rev-vdW-DF2 run on Ru(CO)2 adsorbed on Ru/Si-terminated CsCl-type RuSi(110) precovered with 8.2 SiCl per nm², 0.97 nm² cell (remark: the surface itself rearranges; the layer rearranges into a higher form than its reference, and a lower one may exist; the layer has a lower arrangement that the search missed; the search may have missed a lower arrangement of the layer; the layer is metastable) finished: shortest Ru–Si bond length between adsorbate and surface = 2.45 angstrom, d_min(Ru_ads-Ru_surf) = 2.79 angstrom, shortest C–Ru bond length between adsorbate and surface = 2.09 angstrom, max. Ru-C bond length (adsorbate) = 2.01 angstrom, max. C-O bond length (adsorbate) = 1.18 angstrom